First-principles data

compound & space group & case & functional & remark & result \\
\hline
monoclinic V$_{3}$CrRbO$_{8}$ & Cm & - & r²SCAN+U & - & density 4.73 g/cm³; energy above competing phases 18 meV/atom \\
Pd2Al & Fm-3m & (110) surface & GGA-PBEsol & - & surface energy 1.6 J/m² \\
rhombohedral Al$_{7}$Si$_{2}$P$_{7}$ & R3m & - & r²SCAN & - & bulk modulus 89 GPa \\
orthorhombic Re$_{2}$BaSi$_{2}$ & Fddd & - & r²SCAN & the magnetic order is undecided & net magnetic moment 0.3 μB per atom \\
Cs2KBiF6 & Fm-3m & - & r²SCAN+rVV10 & - & shear modulus 16 GPa; Young's modulus 43 GPa \\
rhombohedral Zr$_{2}$CI$_{2}$ & R-3m & - & r²SCAN+D4 & - & density 6.37 g/cm³; energy above competing phases 12 meV/atom; states at Fermi level 0.14 per eV per atom \\
tetragonal SnHg$_{2}$SiP$_{4}$ & I-4 & - & r²SCAN & - & bulk modulus 74 GPa \\
tetragonal GaZn$_{4}$Cu$_{3}$Ni$_{2}$ & P4/mmm & - & r²SCAN & - & formation energy -0.2 eV per atom \\